Simulation summary

With r2SCAN+rVV10, we obtain for tetragonal TaCo2Ru [P4/mmm] (remark: doubtful: it includes the strain energy of another functional's geometry) a mixing energy relative to TaCo3 and TaRu3 in the Pm-3m structure of 14.67 meV per atom.